According to HSE06, an O atom (bonded to 3 Al at 1.76 to 1.88 Å; 3.8 Å into the amorphous Al2O3 from the SiO2/Al2O3 interface nearest the channel's lower face) in a stack of Al2O3/SiO2/Si(001) (remark: one small model of the interface) has a ground-state intrinsic atomic orbital (IAO) charge on the oxygen atom of -0.90 e.
According to BEEF-vdW on rescaled rev-vdW-DF2 geometries, the Al3Sc(111) slab with one O atom substituted at the Al site 4.9 Å below its Al/Sc-terminated surface (O does not stay on-site when relaxed) (remark: the same calculation in rev-vdW-DF2 missed its lab check on pure metals) has a substitution energy of O for Al (O referenced to gas-phase H2O minus H2, Al to solid Al) of 0.59 eV.
At the r2SCAN+rVV10 level, the reaction Si-H* + Si2Cl6 → Si-Si(SiCl3)Cl2* + HCl (ligand exchange on a hydrogen-ended surface; SiCl3 = trichlorosilyl) on 4H-SiC(0001), with one H on each top Si atom (in-plane supercell area of 0.98 nm²) (remark: on the hexagonally stacked one of this polytype's two terraces) shows a top of the slab's occupied states referenced to vacuum before the step of -6.13 eV, an energy of the slab's lowest unoccupied state relative to the vacuum level before reaction of -3.29 eV, a change in the supercell dipole moment along the outward surface normal from the pre-reaction surface to the TS of -0.39 e Å and a transition-state Hirshfeld charge of the reacting hydrogen atom of -0.02 e.
At the CCSD(T) with measured sublimation enthalpies level, the reaction 1/2 [RuCl2(CO)3]2(g) + 2 HI(g) → Ru(s) + 3 CO(g) + I2(g) + 2 HCl(g) shows an enthalpy of reaction at 298 K of 2.30 eV.
At the rev-vdW-DF2//r2SCAN+rVV10 level, hydroxylated monoclinic ZrO2(-111), with 4.5 bridging OH per nm², after replacing 3.0 OH per nm² by Cl (surface area of 1.33 nm² per cell) shows a modification-induced vacuum level shift, measured against the potential deep inside the slab of 1.01 eV.
At the r2SCAN ΔSCF level, an O atom (bonded to 3 Hf at 2.06 to 2.11 Å; 4.9 Å into the monoclinic HfO2(001) from the electrode's outer plane) in a stack of monoclinic HfO2(001) film with Ti3AlC(001) top and bottom electrodes (remark: atoms' shifts narrowly missed their lab check; one small model of the interface; the stack's own moments are left out; the shift's zero is unsure by a few tenths of an eV) shows an O 1s BE shift (reference: mean peak position in monoclinic HfO2(001), 3–5.5 Å from the metal) of 0.01 eV.
At the HSE06 on r2SCAN+rVV10 geometries level, Pca21-phase ZrO2 with Ge on 6.25% of cation sites, the Ge dopants taking adjacent cation planes normal to the polar phase's c axis in succession (unclamped Zr30Ge2O64 supercell, homogeneous polarization inversion that interconverts the polar and nonpolar layers) (remark: not checked against measurements) shows an energy barrier to polarisation reversal, ΔEb of 8.4 meV per formula unit.
At the RPBE//rev-vdW-DF2 level, TiI3* on Si-terminated C54-TiSi2(111) (remark: the same calculation in rev-vdW-DF2 missed its lab check on binding energies) shows a harmonic ΔG_ads at 200 °C, 10 Pa of 0.12 eV, a harmonic ΔG_ads at 300 °C, 10 Pa of 0.39 eV and a harmonic ΔG_ads at 400 °C, 10 Pa of 0.67 eV.
According to RPBE//r2SCAN+rVV10, partially F-substituted Si(110):H (one H per top Si atom, 7.2 H nm⁻² exchanged for F) (surface area of 1.25 nm² per cell) (remark: r2SCAN+rVV10 missed its lab check on level shifts) has a modification-induced vacuum level shift, measured against the potential deep inside the slab of 1.20 eV.
At the r2SCAN with HSE06 band edges level, Ti substituting for Sc (Ti_Sc) in ScAl7N8 [Cm] (ordered phase of the alloy) (remark: such peaks were too low in GaN; this method missed its lab check on levels) shows an Eem (radiative h⁺ capture, initial charge 0) of 3.45 eV.
According to LAK on r2SCAN geometries, a Ga atom (neighbours O at 1.80, 1.83, 1.88 and 1.89 Å; nearest metal Ga at 3.05 Å; 4.66 Å from the defect) at an O vacancy (charge +1; the missing O was bonded to 3 Ga; nearest metals Ga at 1.8 Å, Ga at 1.8 Å, Ga at 2.1 Å, Ga at 3.6 Å and Ga at 3.7 Å) in a-In-Ga-O (cation ratio In:Ga = 1:5) (remark: not checked against measurements; a learned potential made the glass; the isotropic part lacks core polarization; this form is never the stable one in HSE06) has a ⁶⁹Ga isotropic HFC constant of 83.3 MHz, a ⁶⁹Ga principal hyperfine coupling (smallest in magnitude) of 80.7 MHz, a ⁶⁹Ga HFC tensor principal value of intermediate magnitude of 81.2 MHz and a largest-magnitude principal value of the ⁶⁹Ga hyperfine tensor of 88.1 MHz.
At the rev-vdW-DF2//r2SCAN+rVV10 level, the reaction 2 P (top layer) → P2(g) + a dimer vacancy (desorption of a group V dimer) at the two atoms of one dimer (bare P and bare P) on clean silicon (001) 2×1 surface under an equibiaxial in-plane strain of +3.0% (A = 2.51 nm² per surface cell) (remark: not checked against measurements; its electronic state is in doubt; no saddle was found) shows an energy barrier measured from the start of the path of 4.53 eV and an overall reaction barrier, maximum energy rise from any state to a subsequent state, including product desorption of 4.66 eV.
At the PBE0-D3(BJ)//ωB97X-D3(BJ) level, dissociative ionization of gas-phase WO2(NH2)2 by electron impact to give WO(NH2)2⁺ + O + 2e⁻ (remark: not checked against measurements) shows a thermochemical threshold Eth(0 K) of 14.13 eV.
According to PBEsol, In substituting for B (In_B) in c-boron arsenide (charge-neutral) (remark: from a small supercell, whose images affect the defect strongly) has a nearest-neighbor In–As distance (4 As atoms) of 2.40 angstrom and an In–As stretching force constant for the 4 nearest As neighbors of 12.8 eV/Å².
At the DD-PBE0 level, interstitial H in amorphous In-Zn oxide (In:Zn = 5:1) (remark: a learned potential made the glass; leaves out levels buried in the valence band) shows a site-to-site standard deviation of the filled Kohn-Sham H level, q = -1 of 0.16 eV.
At the r2SCAN on r2SCAN+rVV10 geometries level, La in place of Hf paired with a vacancy of O at the 180° domain wall on (010) in polar orthorhombic (Pca21) HfO2 (with the tetragonal pattern reversed and the polar layers in register, which is locally Pbca, charge +1, defect at (0, 0, 0) and (-0.25, -0.25, 0.25) of the non-polar parent's cell, 3-fold O site, one defect per 53 Å² of wall, wall moving with oxygen crossing the cation plane) (remark: not checked against measurements; uncorrected for its images' field, which can attract the wall) shows an activation energy of the single wall step that crosses the defect, taken in the easier direction of 0.533 eV, a migration barrier for the domain-wall step through the defect, harder direction of 0.600 eV, an overall DW propagation barrier across the defect site (easier direction) of 1.097 eV and a highest overall energy barrier for domain-wall motion past the defect in the harder direction of 1.131 eV.